| Compound | Space group | System | Functional | Remark | Result |
|---|---|---|---|---|---|
| rhombohedral Be₂Zn₅S₇ | R3m | - | r²SCAN | - | theoretical direct gap Eg,dir 3.118 eV |
| monoclinic Pb₂Ti₄O₉F₂ | C2/m | +2% biaxial strain in the (010) plane | r²SCAN | - | longest O bond length in the first coordination shell 2.116 Å; lattice strain perpendicular to the (010) planes -1.416 % |
| orthorhombic SnPbSi₆C₄Ge₄ | Amm2 | - | rSCAN | doubtful: it includes the strain energy of another functional's geometry | heat of formation 0.4 eV per atom |
| tetragonal carbon disulfide (CS₂) | P4₂/mnm | at 2 GPa | r2SCAN+rVV10 | - | average electron effective mass 0.86 mₑ |